Simulation summary

monoclinic As₉LiNa₂ (C2/m, #12); PBEsol (remark: doubtful: a label or description may not fit the structure that was computed); average first-shell bond length around the As site 2.488 Å
monoclinic ordered Ba₀.₅Ca₀.₅As₆ (Pm, #6); r2SCAN; average first-shell bond length around the As site 2.509 Å